Formula & Symmetry & Case & Method & Remark & Result \\
\hline
MoWS3Se & Pmn21 & isolated sheet, thickness of 3 layers & r2SCAN+D3(BJ) & - & m_e* 0.40 m_0 \\
Ag2H2F5 (010) surface & Immm & film thickness 7.2 Å & HSE06 hybrid DFT & doubtful & work function φ 7.88 eV \\